Simulation summary

Q: What does DD-PBE0 on HSE06 geometries give for substitutional Pt on the Al site in wurtzite aluminum nitride (No. 186) (charge +2, spin 1/2, about Cs symmetry)?
A: The net spin on all the Al atoms is 0.05 electrons, the net spin on all the N atoms is 0.55 electrons and the net spin on all the Pt atoms is 0.41 electrons.